Simulation summary

Task: estimate the optB86b-vdW on r2SCAN geometries result for vacancy-mediated Ga diffusion in AlSc in Pm-3m, No. 221 (on Al's site, paired with a vacancy of Al) (remark: not checked against measurements).
Answer: Eb(solute–vacancy), with Eb > 0 for attraction 0.08 eV

Task: estimate the r²SCAN result for vacancy-mediated Os diffusion in Al3Ni2 in P-3m1, No. 164 (on Al's site, paired with a vacancy of Al) (remark: not checked against measurements; the host rearranges differently round the pair and the lone vacancy; in the lowest pair an atom of Ni has filled the Al vacancy and left its own site empty).
Answer: Eb(solute–vacancy), with Eb > 0 for attraction 0.28 eV